Simulation summary

Formula; Space group; Functional; Density of states within about 0.4 eV of the Fermi energy [states/eV per atom]; Spin polarisation of the electronic states near the Fermi level [%]; Highest spin moment of any atom [μ_B]
Ag2Cu2Rh3; #63; r²SCAN; 0.816; -15.61; 0.712